First-principles data

We ran DFT-LDA on the InKTe2 (101) surface (space group I4/mcm) (thickness t = 11.3 Å) and found that its calculated Eg (direct) is 1.322 eV. We ran PW91 on GaScF6 (space group R-3) and found that its E_f is -3.32 eV atom⁻¹. When Bi substituting for Se (next to 3 Mo) in TaMoS2Se2 (space group P3m1) (1 in 8) is calculated with DFT (PBE) (remark: doubtful: it includes the strain energy of another functional's geometry), the substitution energy is 2.06 eV. When Ge2Sn4S3Se3 (space group P2/m) is calculated with DFT (PBE) (remark: doubtful: it includes the strain energy of another functional's geometry), the E_f is -0.31 eV atom⁻¹.